DFT results

At the r²SCAN+rVV10 level, a single Sn adatom on a clean WC(0001) slab terminated by W (remark: this method missed its lab check on barriers) shows a surface migration energy by the hopping mechanism, easiest direction of 0.179 eV.
According to RPBE, one Ti adatom on strained Co(0001) (εxx = εyy = +3%) (remark: not checked against measurements) has a surface migration energy by the hopping mechanism, easiest direction of 0.203 eV.
According to rev-vdW-DF2, an isolated W atom on F–Si(111) with one F bonded to every outermost Si atom (remark: the same calculation in r2SCAN+rVV10 missed its lab check on barriers; the adatom is metastable, as it's lower once it enters or rearranges the surface; it may sink or react before it hops; assumes that the spin changes freely along the path; an idealized termination) has a surface migration energy by the hopping mechanism, easiest direction of 1.935 eV.
According to r²SCAN+rVV10, F_1 on Nb(100) (remark: this method missed its lab check on barriers) has a surface migration energy by the hopping mechanism, easiest direction of 0.269 eV.